Simulation summary

compound; space group; system; theory; remark; lattice thermal conductivity at 300 K (1e17 defects/cm³) [W/(m K)]; lattice thermal conductivity at 300 K (1e18 defects/cm³) [W/(m K)]; lattice thermal conductivity at 300 K (1e19 defects/cm³) [W/(m K)]; lattice thermal conductivity at 300 K (1e20 defects/cm³) [W/(m K)]; lattice thermal conductivity at 300 K (1e21 defects/cm³) [W/(m K)]
ZnInGaO4; R3m; Mg on In's site, ordered model, charge +1, no free-carrier scattering, averaged over directions; HSE06 (partly with r²SCAN force constants) + T-matrix and Boltzmann transport; "the same calculation in r2SCAN missed its lab check on dopants that give free carriers; the defect's scattering is probably a little low; the real, disordered material conducts heat much less well"; 25.4; 25.3; 24.3; 19.2; 9.81